1. InPbTe (R-3m): rev-vdW-DF2 (remark: doubtful: it includes the strain energy of another functional's geometry) formation enthalpy 0.0 eV/atom
2. orthorhombic CdPb4Te5 (No. 71): PET-OMat-S (machine-learned potential) formation enthalpy -0.4 eV/atom